monoclinic HfZrTi₂Ni₄Si₄ (space group Cm, #8) | BLYP (remark: doubtful: it includes the strain energy of another functional's geometry) | formation energy: -0.21 eV/atom
rhombohedral mercury lead oxide (HgPbO₃) (space group R3̄, #148) | MACE-MPA-0 (machine-learned potential) | formation energy: -0.75 eV/atom
rhombohedral molybdenum ruthenium germanide (Mo₃RuGe₄) (space group R3, #146) | PBEsol | formation energy: -0.21 eV/atom
La4Y6PdPt3 (space group P1) | PET-OMat-S (machine-learned potential) | formation energy: -0.70 eV/atom
orthorhombic barium strontium lead telluride (Ba₂Sr₂PbTe₅) (space group Amm2, #38) | PBEsol | formation energy: -1.44 eV/atom
orthorhombic SnSbO₂Cl (space group Cmcm, #63) | LDA (remark: doubtful: it includes the strain energy of another functional's geometry) | formation energy: -1.50 eV/atom
monoclinic titanium nitride (Ti₆N₅) (space group C2/m, #12) | r2SCAN | formation energy: -1.86 eV/atom
HfSe5 (space group Cmcm) | r²SCAN+D3(BJ) | formation energy: -0.76 eV/atom
ZrAl2Si (space group I4/mmm) | HSE06 (remark: doubtful: it includes the strain energy of another functional's geometry) | formation energy: -0.51 eV/atom
Hf2CN4 (space group P-3m1) | r2SCAN | formation energy: -1.31 eV/atom
tetragonal Mn-Pt-Ga compound Mn₃Pt₁₂Ga (space group P4/mmm, #123) | rMS-RPBEl (remark: doubtful: it includes the strain energy of another functional's geometry) | formation energy: -0.48 eV/atom
MgZn6Ga2 (space group Immm) | PBEsol | formation energy: 0.03 eV/atom
monoclinic ZrHf₂Se₅S (space group Cm, #8) | r2SCAN (remark: doubtful: it includes the strain energy of another functional's geometry) | formation energy: -1.61 eV/atom
monoclinic HfTaSe₂Te₂ (space group C2/m, #12), two-dimensional crystal, 1-layer slab | rVV10 | formation energy: -0.60 eV/atom
CsRbAg6S4 (space group C2/m) | PBEsol | formation energy: -0.42 eV/atom
TaW5As6 (space group Amm2) | vdW-DF-C09 (remark: doubtful: it includes the strain energy of another functional's geometry) | formation energy: 0.14 eV/atom